{"formula": "Mo(110), with half a layer of O in threefold hollows (2×1)", "case": "Si atom (bonded to 3 H and N) of intact adsorbed SiH3(NMe2), coverage 0.89 per nm²", "xc": "r2SCAN+rVV10", "remark": "at best metastable, as a reacted form is lower", "shortest Si-H bond distance [angstrom]": 1.47, "largest bond length d(Si–H) [angstrom]": 1.62, "length of the Si–N bond [angstrom]": 1.69, "z coordinate relative to the highest non-hydrogen atom of the slab without adsorbate [angstrom]": 2.0}